{"formula": "zirconium tantalum tungsten carbide (ZrTa₂W₂C₅)", "sg": "Imm2", "xc": "TPSS", "N(E) within ~0.2 eV of EF [states/eV per atom]": 0.410}